When the (110) surface of Ti5CN4 in I4/mmm (6.3 Å film) is calculated with r2SCAN meta-GGA, the surface energy is 1.52 J/m².

When the (10-10) surface of Sc2SiTe in R-3m (5.7 Å film) is calculated with r2SCAN+SOC (remark: doubtful: it includes the strain energy of another functional's geometry), the surface energy is 1.20 J/m².

We ran vdW-DF-cx on the (100) surface of MgZnSe2 in Pmn21 (6.1 Å film) and found that its surface energy is 0.63 J/m².

When the (100) surface of Mg2Rh2Al in P4/mbm (6.3 Å film) is calculated with rMS-RPBEl (remark: doubtful: it includes the strain energy of another functional's geometry), the surface energy is 1.86 J/m².